DFT results

| formula | system | theory | result |
|---|---|---|---|
| the product complex of the gas-phase ligand exchange VCl4 + Al(N(CH3)2)3 → V(N(CH3)2)Cl3 + Al(N(CH3)2)2Cl | doublet | ωB97X-D3(BJ) | Al-Cl distance (bond that the reaction forms) 2.13 Å; Al-Cl Mayer bond order (bond that the reaction forms) 1.08 |
| gas-phase ligand-exchange reaction NiHCl + AlH3 → NiH2 + AlH2Cl | - | ωB97X-D3(BJ) | Al-Cl distance (new bond in the second product) 2.10 Å; Al-Cl Mayer bond order (new bond in the second product) 1.18; Hirshfeld charge on the Al in the second product 0.52 e |
| an intermediate of the gas-phase ligand exchange WH(O)2Cl + AlH3 → WH2(O)2 + AlH2Cl | singlet, whose only reacting bonds are the old W-Cl and the new W-H | ωB97X-D3(BJ) | Al-Cl distance (bond that the reaction forms) 4.94 Å; Al-Cl Mayer bond order (bond that the reaction forms) 0.00 |
| intermediate species in the vapor-phase ligand exchange of ReCl5 with Al(CH3)3 producing Re(CH3)Cl4 and Al(CH3)2Cl | total spin 1, having the pre-existing bonds as well as the new ones | ωB97X-D3(BJ) | Al-Cl distance (bond that the reaction forms) 2.25 Å; Al-Cl Mayer bond order (bond that the reaction forms) 0.68 |
| transition state of the gas-phase ligand metathesis of Ti(CH3)2Cl2 with Al(CH3)3 yielding Ti(CH3)3Cl and Al(CH3)2Cl | S = 0 pathway, step 1 of 2 | ωB97X-D3(BJ) | Al-Cl distance (bond that the reaction forms) 2.51 Å; Al-Cl Mayer bond order (bond that the reaction forms) 0.31 |
| Mo(C2H5)Cl3···Al(C2H5)2Cl product complex formed by gas-phase ligand exchange between MoCl4 and Al(C2H5)3 | triplet state | ωB97X-D3(BJ) | Al-Cl distance (bond that the reaction forms) 2.27 Å; Al-Cl Mayer bond order (bond that the reaction forms) 0.64 |